Relaxed structures from a DFT study of N on O's site next to Ta on Hf's site in HfO2 (P21/c)

They can include metastable forms and reference structures, such as a clean host or a free molecule. Learned potentials proposed many of the starting structures, and made any amorphous part.

A periodic cell (Hf47NO95Ta, charge +3, net moment 1 μB), relaxed in r2SCAN:
144
Lattice="-4.2421 10.3633 -5.2226 4.2421 10.3633 5.2226 11.0983 -5.1817 -5.2226" pbc="T T T"
Hf 7.684 7.617 -9.009
O 6.318 6.425 -7.934
O 6.61 3.869 -7.744
O 6.711 9.081 -7.715
O 8.479 1.734 -7.023
O 3.427 6.874 -7.041
Hf 5.034 2.758 -6.75
Hf -0.001 8.015 -6.735
Hf 5.098 7.995 -6.737
Hf 7.169 5.229 -6.351
Hf 7.307 0.216 -6.305
Hf 2.204 5.4 -6.32
Hf 2.193 10.583 -6.316
Hf 7.3 10.593 -6.324
N 8.569 6.886 -6.234
O 9.034 -0.852 -6.032
O 3.931 4.304 -6.014
O 8.993 4.337 -6.022
O 9.095 9.438 -6.038
O -1.204 9.504 -5.986
O 3.918 9.49 -6.037
O 10.935 6.597 -5.367
O 5.744 11.706 -5.352
O 10.843 -3.837 -5.345
O 5.734 1.341 -5.326
O 10.869 1.346 -5.338
O 0.64 6.521 -5.339
O 5.808 6.497 -5.292
O 0.621 11.697 -5.308
O 10.864 11.688 -5.331
O 6.235 3.862 -5.083
O 1.121 9.045 -5.106
O 6.227 9.053 -5.125
O 8.389 6.519 -4.897
O 8.065 11.232 -4.455
O 8.061 0.902 -4.416
O 2.944 6.071 -4.418
O 2.944 11.254 -4.429
O -2.212 11.247 -4.32
Hf 9.753 15.305 -4.162
Hf 9.751 -0.193 -4.14
Hf 9.859 4.934 -4.147
Hf 4.622 4.969 -4.102
Hf -0.47 10.173 -4.115
Hf 4.637 10.161 -4.14
Hf 9.77 10.172 -4.105
Hf 6.861 2.374 -3.677
Hf 12.009 2.356 -3.695
Hf 1.759 7.574 -3.707
Hf 12.037 7.553 -3.674
Hf 6.812 7.65 -3.67
Hf 1.78 12.742 -3.702
Hf 6.857 12.731 -3.721
Hf 11.995 12.727 -3.703
O 8.634 -1.733 -3.414
O 3.459 3.478 -3.379
O 8.538 3.609 -3.411
O -1.646 8.655 -3.405
O 3.485 8.65 -3.408
O 8.549 8.718 -3.384
O 8.57 13.813 -3.428
O 3.459 13.865 -3.396
O -1.65 13.706 -3.204
O 10.437 6.419 -2.766
O 5.301 1.256 -2.71
O 10.416 1.252 -2.723
O 0.188 6.465 -2.726
O 5.297 6.456 -2.708
O 5.293 11.608 -2.729
O 10.413 11.605 -2.716
O 0.126 11.698 -2.664
O 5.328 16.812 -2.727
O 5.816 -1.257 -2.5
O 0.686 3.941 -2.498
O 5.773 3.924 -2.477
O 10.916 3.908 -2.519
O 0.675 9.146 -2.502
O 5.81 9.082 -2.508
O 10.905 9.091 -2.508
O 5.802 14.281 -2.506
O 0.665 14.287 -2.446
O 7.718 6.734 -2.02
O 2.499 1.704 -1.788
O 7.635 1.72 -1.828
O 12.75 1.692 -1.814
O 2.502 6.894 -1.792
O 12.732 6.91 -1.8
O 7.611 12.037 -1.837
O 2.509 12.088 -1.816
O 2.535 17.275 -1.814
Hf -0.892 2.816 -1.539
Hf 4.209 2.796 -1.499
Hf 9.329 2.829 -1.523
Hf -0.9 7.988 -1.541
Hf 4.208 7.97 -1.506
Hf 9.34 7.981 -1.545
Hf 4.239 13.179 -1.519
Ta -0.745 13.253 -1.418
Hf 1.321 0.206 -1.075
Hf 1.326 5.404 -1.093
Hf 6.443 5.39 -1.091
Hf 11.556 5.396 -1.094
Hf 1.374 10.585 -1.101
Hf 6.43 10.567 -1.072
Hf 1.384 15.813 -1.077
O 8.129 4.273 -0.767
O 13.273 4.301 -0.816
O 8.12 9.412 -0.775
O 3.057 9.496 -0.808
O 3.054 14.673 -0.795
O 2.997 4.246 -0.719
O 4.845 6.48 -0.096
O 9.995 6.517 -0.133
O 4.866 11.688 -0.11
O 0.236 3.849 0.1
O 5.347 3.853 0.149
O 10.469 3.856 0.098
O 0.233 9.05 0.114
O 5.357 9.011 0.109
O 10.481 9.035 0.107
O 0.259 14.211 0.093
O 5.376 14.208 0.11
O 0.242 19.388 0.116
O 7.227 6.128 0.739
O 2.051 5.992 0.842
O 12.312 6.056 0.795
O 2.063 11.201 0.826
O 7.199 11.253 0.785
O 2.085 16.421 0.81
Hf 3.774 4.953 1.114
Hf 8.906 4.976 1.085
Hf 3.798 10.142 1.1
Hf 8.901 10.135 1.09
Hf 3.82 15.337 1.087
Hf 6.015 7.564 1.522
Hf 11.129 7.558 1.515
Hf 6.003 12.729 1.529
O 2.626 8.611 1.791
O 7.711 8.68 1.846
O 2.623 13.832 1.799
O 4.457 6.427 2.503
O 4.43 11.623 2.501
O 4.926 9.111 2.734
Hf 3.364 7.978 3.696

A periodic cell (Hf47NO95Ta), relaxed in r2SCAN:
144
Lattice="-4.2421 10.3633 -5.2226 4.2421 10.3633 5.2226 11.0983 -5.1817 -5.2226" pbc="T T T"
Hf 7.74 7.557 -8.942
O 6.179 6.488 -7.943
N 6.714 4.005 -7.68
O 6.674 9.115 -7.725
O 8.495 1.724 -7.011
O 8.458 6.828 -7.015
O 3.373 6.911 -7.018
Hf 5.131 2.84 -6.753
Hf 5.094 7.996 -6.754
Hf -0.017 7.99 -6.747
Ta 7.289 5.365 -6.373
Hf 7.309 0.221 -6.308
Hf 2.199 5.397 -6.307
Hf 2.197 10.582 -6.31
Hf 7.312 10.58 -6.313
O 8.978 4.35 -6.057
O 9.035 -0.862 -6.036
O 3.914 4.308 -6.018
O -1.188 9.506 -6.042
O 3.921 9.509 -6.038
O 9.018 9.469 -6.029
O 5.784 6.463 -5.402
O 10.856 -3.845 -5.335
O 10.855 1.337 -5.337
O 5.75 1.358 -5.326
O 0.627 6.517 -5.331
O 10.841 6.512 -5.334
O 0.625 11.7 -5.332
O 5.742 11.691 -5.337
O 10.838 11.697 -5.333
O 6.267 3.888 -5.094
O 1.12 9.03 -5.111
O 6.22 9.002 -5.114
O 8.051 0.863 -4.404
O 8.026 6.016 -4.437
O 2.947 6.058 -4.414
O -2.173 11.233 -4.418
O 2.934 11.228 -4.405
O 8.048 11.213 -4.412
Hf 9.773 -0.213 -4.136
Hf 4.656 4.959 -4.132
Hf 9.762 4.974 -4.129
Hf -0.455 10.146 -4.139
Hf 4.66 10.147 -4.134
Hf 9.778 10.146 -4.131
Hf 9.801 15.321 -4.112
Hf 6.88 2.377 -3.695
Hf 11.982 2.377 -3.7
Hf 6.891 7.546 -3.711
Hf 1.761 7.559 -3.699
Hf 11.987 7.551 -3.696
Hf 1.761 12.737 -3.695
Hf 6.886 12.733 -3.692
Hf 11.968 12.773 -3.679
O 8.601 -1.724 -3.423
O 3.483 3.46 -3.417
O 8.607 3.45 -3.428
O -1.609 8.624 -3.433
O 3.484 8.64 -3.424
O 8.605 8.622 -3.427
O -1.64 13.806 -3.402
O 3.48 13.822 -3.42
O 8.597 13.817 -3.431
O 5.302 1.258 -2.72
O 10.413 1.259 -2.725
O 0.185 6.447 -2.718
O 5.309 6.445 -2.749
O 10.411 6.432 -2.724
O 0.182 11.618 -2.72
O 5.297 11.622 -2.724
O 10.417 11.608 -2.718
O 5.304 16.801 -2.722
O 5.796 -1.253 -2.498
O 0.679 3.932 -2.499
O 5.792 3.926 -2.492
O 10.914 3.925 -2.495
O 0.687 9.11 -2.496
O 5.803 9.11 -2.504
O 10.911 9.102 -2.496
O 0.668 14.284 -2.486
O 5.795 14.29 -2.497
O 2.498 1.73 -1.803
O 7.613 1.733 -1.797
O 12.727 1.717 -1.804
O 2.507 6.904 -1.803
O 7.618 6.902 -1.808
O 12.725 6.908 -1.796
O 2.495 12.093 -1.793
O 7.622 12.087 -1.81
O 2.499 17.276 -1.799
Hf -0.892 2.809 -1.526
Hf 4.222 2.806 -1.518
Hf 9.342 2.807 -1.52
Hf -0.897 7.988 -1.532
Hf 4.231 7.993 -1.529
Hf 9.341 7.988 -1.519
Hf -0.89 13.164 -1.515
Hf 4.224 13.174 -1.521
Hf 1.327 0.215 -1.095
Hf 1.327 5.402 -1.088
Hf 6.442 5.398 -1.089
Hf 11.565 5.392 -1.074
Hf 1.325 10.58 -1.089
Hf 6.45 10.591 -1.096
Hf 1.325 15.771 -1.078
O 3.043 4.31 -0.8
O 8.162 4.317 -0.812
O 13.278 4.308 -0.806
O 3.044 9.495 -0.814
O 8.168 9.5 -0.815
O 3.046 14.686 -0.812
O 4.866 6.512 -0.12
O 9.983 6.517 -0.11
O 4.866 11.699 -0.114
O 0.247 3.846 0.109
O 5.357 3.848 0.121
O 10.47 3.843 0.115
O 0.205 9.031 0.103
O 5.359 9.026 0.106
O 10.476 9.033 0.114
O 0.241 14.202 0.111
O 5.356 14.213 0.114
O 0.256 19.388 0.086
O 2.061 6.043 0.816
O 7.18 6.047 0.809
O 12.294 6.043 0.825
O 2.056 11.219 0.814
O 7.179 11.231 0.81
O 2.053 16.407 0.82
Hf 3.782 4.96 1.095
Hf 8.903 4.963 1.09
Hf 3.789 10.144 1.083
Hf 8.903 10.151 1.088
Hf 3.775 15.336 1.089
Hf 6.005 7.556 1.519
Hf 11.121 7.551 1.523
Hf 6.001 12.739 1.521
O 2.607 8.636 1.795
O 7.729 8.638 1.795
O 2.612 13.811 1.796
O 4.434 6.436 2.495
O 4.429 11.62 2.496
O 4.923 9.108 2.712
Hf 3.351 7.99 3.697

A periodic cell (Hf47NO95Ta, charge -1, net moment 1 μB), relaxed in r2SCAN:
144
Lattice="-4.2421 10.3633 -5.2226 4.2421 10.3633 5.2226 11.0983 -5.1817 -5.2226" pbc="T T T"
Hf 7.753 7.545 -8.929
O 6.176 6.44 -7.945
O 6.668 3.928 -7.714
O 6.672 9.11 -7.727
O 8.483 1.731 -7.018
O 3.373 6.911 -7.017
O 8.483 6.914 -7.011
Hf -0.031 7.991 -6.752
Hf 5.096 2.811 -6.744
Hf 5.101 7.992 -6.75
Hf 7.313 0.216 -6.312
Hf 2.196 5.401 -6.31
Hf 7.311 5.4 -6.308
Hf 2.191 10.577 -6.309
Hf 7.321 10.589 -6.318
O 9.038 -0.858 -6.037
O 3.924 4.326 -6.033
O 9.033 4.319 -6.037
O -1.183 9.509 -6.039
O 3.92 9.498 -6.036
O 9.043 9.504 -6.042
O 10.84 -3.851 -5.338
O 5.745 1.34 -5.337
O 10.847 1.33 -5.339
O 0.626 6.516 -5.336
O 5.739 6.518 -5.332
O 10.867 6.508 -5.332
O 0.624 11.698 -5.334
O 5.74 11.698 -5.334
O 10.862 11.701 -5.332
O 6.23 3.85 -5.104
O 1.121 9.028 -5.107
O 6.233 9.025 -5.122
O 8.046 0.859 -4.405
O 2.935 6.05 -4.403
O 8.05 6.04 -4.406
O -2.181 11.219 -4.393
O 2.937 11.225 -4.411
O 8.051 11.226 -4.411
Hf 9.776 -0.218 -4.137
Hf 4.657 4.963 -4.127
Hf 9.773 4.959 -4.13
Hf 4.665 10.147 -4.141
Hf 9.782 10.147 -4.141
Hf -0.466 10.151 -4.137
Hf 9.773 15.33 -4.137
Hf 6.87 2.372 -3.697
Hf 11.992 2.373 -3.691
Hf 12.009 7.533 -3.697
Hf 1.76 7.563 -3.695
Hf 6.878 7.558 -3.702
Hf 1.758 12.731 -3.695
Hf 6.878 12.744 -3.701
Hf 11.987 12.736 -3.703
O 8.6 -1.73 -3.425
O 3.482 3.453 -3.43
O 8.592 3.451 -3.426
O -1.62 8.628 -3.424
O 8.606 8.63 -3.437
O 3.479 8.652 -3.409
O -1.622 13.809 -3.424
O 3.485 13.806 -3.42
O 8.599 13.823 -3.42
O 5.299 1.251 -2.726
O 10.396 1.253 -2.721
O 0.191 6.442 -2.725
O 5.301 6.442 -2.719
O 10.412 6.436 -2.724
O 0.192 11.615 -2.716
O 5.305 11.62 -2.726
O 10.416 11.622 -2.725
O 5.305 16.8 -2.721
O 5.799 -1.257 -2.498
O 0.684 3.934 -2.503
O 5.791 3.928 -2.493
O 10.887 3.926 -2.491
O 0.693 9.11 -2.486
O 5.805 9.111 -2.529
O 10.912 9.111 -2.502
O 0.691 14.274 -2.495
O 5.794 14.29 -2.493
O 2.498 1.72 -1.816
O 7.605 1.728 -1.794
O 12.72 1.725 -1.813
O 2.498 6.922 -1.789
O 7.612 6.917 -1.798
O 12.715 6.921 -1.785
O 2.508 12.074 -1.793
O 7.617 12.106 -1.805
O 2.499 17.269 -1.795
Hf -0.884 2.802 -1.527
Hf 4.213 2.805 -1.529
Hf 9.332 2.806 -1.519
Hf -0.887 7.99 -1.522
Hf 4.24 7.988 -1.521
Hf 9.343 7.991 -1.529
Hf -0.882 13.167 -1.52
Hf 4.225 13.166 -1.517
Hf 1.298 0.194 -1.134
Hf 1.328 5.401 -1.089
Hf 6.439 5.409 -1.067
Hf 11.55 5.395 -1.084
Hf 1.341 10.572 -1.059
Hf 6.44 10.583 -1.099
Hf 1.324 15.766 -1.092
O 3.048 4.318 -0.82
O 8.157 4.32 -0.814
O 13.261 4.319 -0.797
O 3.09 9.506 -0.76
O 8.185 9.519 -0.836
O 3.051 14.678 -0.812
O 4.849 6.522 -0.105
O 9.975 6.519 -0.111
O 4.852 11.681 -0.106
O 5.43 9.042 0.034
O 0.251 3.84 0.109
O 5.355 3.842 0.116
O 10.464 3.849 0.117
O 0.237 9.022 0.109
O 10.48 9.027 0.112
O 0.249 14.2 0.113
O 5.361 14.202 0.112
O 0.243 19.396 0.131
O 2.059 6.035 0.81
O 7.16 6.035 0.822
O 12.284 6.045 0.82
O 2.083 11.193 0.848
O 7.191 11.235 0.792
O 2.067 16.407 0.815
Hf 3.789 4.962 1.092
Hf 8.877 4.975 1.091
Ta 3.841 10.092 1.096
Hf 8.897 10.141 1.081
Hf 3.789 15.327 1.088
Hf 5.942 7.619 1.545
Hf 11.114 7.555 1.525
Hf 5.994 12.718 1.518
O 7.739 8.626 1.784
O 2.548 8.673 1.793
O 2.611 13.826 1.799
O 4.412 6.404 2.507
O 4.398 11.652 2.478
N 4.886 9.14 2.67
Hf 3.377 8.024 3.679
